Computed values

vdW-DF-cx predicts that a (001) film of Ni₄Al (~7 Å thick) has a calculated bandgap of 0.0 eV. HSE06 hybrid DFT gives the (100) surface of CdHg4SSe4 (I-4m2) (6.4 Å film) a calculated bandgap of 1.6 eV. TM predicts that a (110) film of Nb₄VC₅ (approximately 9 Å thick, {321} in cubic notation) has a calculated bandgap of 0.0 eV. HSE06 hybrid DFT predicts that LaScPd2Ga2 (P-3m1) has a calculated bandgap of 0.0 eV. r2SCAN+rVV10 gives a (112̄0)-oriented SnGeSiO₆ surface (P312) (9.6 Å thick) a calculated bandgap of 2.3 eV. HSE06 hybrid DFT predicts that chalcopyrite ZnGeSb₂ (I4̄2d) has a calculated bandgap of 0.5 eV. SOGGA predicts that a (001) film of TiZnBi (~14 Å thick ({001} of the parent tetragonal lattice), outermost Bi replaced by Sb) has a calculated bandgap of 0.0 eV. HISS gives CsLaSTe (R3m) a calculated bandgap of 2.5 eV.